Relaxed structures from a DFT study of P on Rh's site at the 1/2⟨110⟩ edge dislocation in Rh (Fm-3m)

They can include metastable forms and reference structures, such as a clean host or a free molecule. Learned potentials proposed many of the starting structures, and made any amorphous part.

The defect in the perfect supercell (PRh287), relaxed in PBEsol with the first 48 atoms held:
288
Lattice="21.3903 0 0 10.6951 19.6482 0 0 0 9.2623" pbc="T T T"
Rh 5.348 6.549 0
Rh 8.021 6.549 0
Rh 10.695 6.549 0
Rh 13.369 6.549 0
Rh 9.358 2.183 0.772
Rh 17.38 8.733 0.772
Rh 20.053 8.733 0.772
Rh 22.727 8.733 0.772
Rh 20.053 15.282 0.772
Rh 8.021 4.366 1.544
Rh 10.695 4.366 1.544
Rh 18.717 10.916 1.544
Rh 21.39 10.916 1.544
Rh 9.358 0 2.316
Rh 6.685 6.549 2.316
Rh 9.358 6.549 2.316
Rh 12.032 6.549 2.316
Rh 20.053 13.099 2.316
Rh 16.043 8.733 3.087
Rh 18.717 8.733 3.087
Rh 21.39 8.733 3.087
Rh 24.064 8.733 3.087
Rh 9.358 4.366 3.859
Rh 20.053 10.916 3.859
Rh 5.348 6.549 4.631
Rh 8.021 6.549 4.631
Rh 10.695 6.549 4.631
Rh 13.369 6.549 4.631
Rh 9.358 2.183 5.403
Rh 17.38 8.733 5.403
Rh 20.053 8.733 5.403
Rh 22.727 8.733 5.403
Rh 20.053 15.282 5.403
Rh 8.021 4.366 6.175
Rh 10.695 4.366 6.175
Rh 18.717 10.916 6.175
Rh 21.39 10.916 6.175
Rh 9.358 0 6.947
Rh 6.685 6.549 6.947
Rh 9.358 6.549 6.947
Rh 12.032 6.549 6.947
Rh 20.053 13.099 6.947
Rh 16.043 8.733 7.719
Rh 18.717 8.733 7.719
Rh 21.39 8.733 7.719
Rh 24.064 8.733 7.719
Rh 9.358 4.366 8.49
Rh 20.053 10.916 8.49
Rh 2.671 -0.002 0.003
Rh 5.346 0.001 0
Rh 8.021 -0.001 0
Rh 10.695 -0.001 0
Rh 13.369 0.001 0
Rh 16.044 -0.001 0.002
Rh 16.043 6.549 0.001
Rh 18.717 6.549 0.001
Rh 21.39 6.549 0.001
Rh 24.064 6.549 0.001
Rh 8.023 13.099 -0.001
Rh 10.692 13.101 0
Rh 16.042 13.099 0
Rh 18.716 13.099 0
Rh 21.39 13.099 0
Rh 24.064 13.099 0
Rh 1.337 2.184 0.772
Rh 4.012 2.182 0.772
Rh 6.684 2.183 0.772
Rh 12.032 2.183 0.772
Rh 14.705 2.183 0.772
Rh 17.381 2.183 0.771
Rh 20.054 2.183 0.769
Rh 6.684 8.732 0.772
Rh 9.358 8.732 0.771
Rh 12.032 8.732 0.772
Rh 14.706 8.731 0.772
Rh 25.401 8.732 0.772
Rh 9.357 15.299 0.76
Rh 12.032 15.28 0.772
Rh 14.703 15.285 0.77
Rh 17.379 15.282 0.772
Rh 22.727 15.282 0.772
Rh 25.403 15.284 0.77
Rh 28.075 15.281 0.772
Rh 2.67 4.361 1.542
Rh 5.347 4.366 1.544
Rh 13.369 4.366 1.544
Rh 16.046 4.36 1.542
Rh 18.718 4.367 1.545
Rh 21.39 4.367 1.545
Rh 8.021 10.915 1.543
Rh 10.696 10.915 1.543
Rh 13.369 10.916 1.543
Rh 16.042 10.916 1.544
Rh 24.065 10.915 1.544
Rh 26.738 10.916 1.543
Rh 10.683 17.465 1.525
Rh 13.362 17.467 1.549
Rh 16.042 17.465 1.546
Rh 18.716 17.465 1.544
Rh 21.389 17.465 1.543
Rh 24.064 17.465 1.546
Rh 26.743 17.468 1.549
Rh 29.422 17.465 1.526
Rh 1.337 -0.001 2.314
Rh 4.009 -0.001 2.315
Rh 6.684 0 2.316
Rh 12.032 0 2.315
Rh 14.707 0 2.314
Rh 17.379 0 2.313
Rh 20.053 0 2.318
Rh 4.009 6.547 2.315
Rh 14.708 6.546 2.315
Rh 17.38 6.549 2.316
Rh 20.054 6.547 2.318
Rh 22.727 6.549 2.316
Rh 9.358 13.1 2.316
Rh 12.03 13.101 2.315
Rh 14.705 13.1 2.315
Rh 17.379 13.099 2.316
Rh 22.727 13.099 2.316
Rh 25.402 13.099 2.315
Rh 28.077 13.101 2.315
Rh 2.674 2.182 3.089
Rh 5.348 2.182 3.088
Rh 8.022 2.183 3.088
Rh 10.695 2.183 3.087
Rh 13.369 2.183 3.088
Rh 16.043 2.182 3.089
Rh 18.716 2.182 3.084
Rh 21.391 2.182 3.084
Rh 5.348 8.733 3.087
Rh 8.021 8.733 3.087
Rh 10.695 8.733 3.087
Rh 13.369 8.733 3.087
Rh 10.694 15.286 3.089
Rh 13.367 15.283 3.087
Rh 16.042 15.282 3.088
Rh 18.716 15.282 3.087
Rh 21.39 15.282 3.087
Rh 24.065 15.282 3.087
Rh 26.739 15.284 3.087
Rh 29.414 15.285 3.09
Rh 4.01 4.365 3.859
Rh 6.684 4.366 3.86
Rh 12.032 4.366 3.86
Rh 14.706 4.365 3.86
Rh 17.38 4.366 3.86
Rh 20.054 4.359 3.865
Rh 22.728 4.366 3.86
Rh 6.684 10.916 3.858
Rh 9.358 10.922 3.855
Rh 12.032 10.916 3.858
Rh 14.706 10.916 3.859
Rh 17.379 10.916 3.859
Rh 22.727 10.916 3.859
Rh 25.401 10.917 3.86
Rh 12.032 17.465 3.862
Rh 14.708 17.465 3.86
Rh 17.38 17.465 3.859
Rh 20.053 17.465 3.86
Rh 22.727 17.465 3.86
Rh 25.399 17.465 3.859
Rh 28.075 17.465 3.859
Rh 30.748 17.465 3.859
Rh 2.672 -0.002 4.632
Rh 5.346 0 4.632
Rh 8.021 0 4.632
Rh 10.695 0 4.632
Rh 13.369 0 4.631
Rh 16.044 -0.001 4.632
Rh 16.043 6.549 4.631
Rh 18.717 6.549 4.632
Rh 21.39 6.549 4.632
Rh 24.064 6.549 4.631
Rh 8.02 13.101 4.634
Rh 10.696 13.1 4.635
Rh 13.369 13.1 4.63
Rh 16.043 13.099 4.631
Rh 18.716 13.099 4.632
Rh 21.39 13.099 4.631
Rh 24.064 13.1 4.631
Rh 26.737 13.1 4.63
Rh 10.692 19.645 4.629
Rh 29.413 19.644 4.629
Rh 1.334 2.181 5.404
Rh 4.009 2.183 5.404
Rh 6.684 2.183 5.403
Rh 12.032 2.183 5.403
Rh 14.707 2.182 5.404
Rh 17.382 2.181 5.404
Rh 20.054 2.181 5.404
Rh 6.684 8.733 5.403
Rh 9.358 8.735 5.4
Rh 12.031 8.733 5.403
Rh 14.704 8.736 5.403
Rh 25.402 8.735 5.403
Rh 9.358 15.283 5.401
Rh 12.033 15.282 5.406
Rh 14.704 15.282 5.405
Rh 17.379 15.282 5.404
Rh 22.727 15.282 5.403
Rh 25.402 15.283 5.404
Rh 28.075 15.283 5.406
Rh 2.673 4.366 6.176
Rh 5.347 4.367 6.175
Rh 13.369 4.366 6.175
Rh 16.043 4.366 6.176
Rh 18.716 4.367 6.176
Rh 21.39 4.367 6.176
Rh 8.022 10.915 6.174
Rh 10.693 10.915 6.174
Rh 13.365 10.922 6.177
Rh 16.042 10.916 6.175
Rh 24.064 10.916 6.175
Rh 26.741 10.921 6.177
Rh 10.684 17.466 6.192
Rh 13.364 17.462 6.171
Rh 16.042 17.465 6.173
Rh 18.717 17.465 6.175
Rh 21.39 17.465 6.175
Rh 24.064 17.465 6.173
Rh 26.744 17.463 6.171
Rh 29.424 17.465 6.194
Rh 1.336 0.001 6.947
Rh 6.684 0 6.947
Rh 12.032 0 6.947
Rh 17.379 0.001 6.946
Rh 17.38 6.55 6.947
Rh 20.054 6.55 6.948
Rh 22.727 6.55 6.947
Rh 4.011 6.55 6.947
Rh 14.705 6.551 6.947
Rh 9.358 13.1 6.95
Rh 12.031 13.099 6.948
Rh 14.706 13.099 6.947
Rh 17.379 13.099 6.947
Rh 22.727 13.099 6.947
Rh 25.4 13.1 6.947
Rh 28.074 13.098 6.947
Rh 14.703 19.646 6.949
Rh 25.403 19.646 6.949
Rh 30.749 19.63 6.958
Rh 2.671 2.182 7.72
Rh 5.347 2.183 7.718
Rh 8.021 2.183 7.719
Rh 10.695 2.183 7.719
Rh 13.37 2.183 7.719
Rh 16.045 2.182 7.721
Rh 18.72 2.181 7.719
Rh 21.388 2.183 7.72
Rh 5.348 8.733 7.718
Rh 8.022 8.733 7.718
Rh 10.694 8.732 7.718
Rh 13.368 8.733 7.718
Rh 10.684 15.3 7.725
Rh 13.367 15.283 7.716
Rh 16.042 15.281 7.719
Rh 18.716 15.283 7.719
Rh 21.39 15.283 7.719
Rh 24.065 15.281 7.719
Rh 26.74 15.284 7.716
Rh 29.421 15.298 7.724
Rh 4.011 4.366 8.49
Rh 6.684 4.366 8.49
Rh 12.032 4.366 8.491
Rh 14.706 4.366 8.49
Rh 17.381 4.367 8.49
Rh 20.053 4.364 8.491
Rh 22.727 4.367 8.49
Rh 6.685 10.915 8.491
Rh 9.358 10.918 8.49
Rh 12.031 10.915 8.491
Rh 14.706 10.916 8.491
Rh 17.379 10.916 8.491
Rh 22.727 10.916 8.491
Rh 25.401 10.916 8.491
Rh 12.011 17.465 8.489
Rh 14.702 17.466 8.491
Rh 17.37 17.465 8.49
Rh 20.053 17.465 8.491
Rh 22.736 17.465 8.491
Rh 25.404 17.465 8.49
Rh 28.095 17.465 8.491
P 30.752 17.461 8.505
Rh 13.366 13.1 9.26
Rh 26.74 13.1 9.261
Rh 29.422 19.631 9.255
Rh 32.075 19.634 9.256
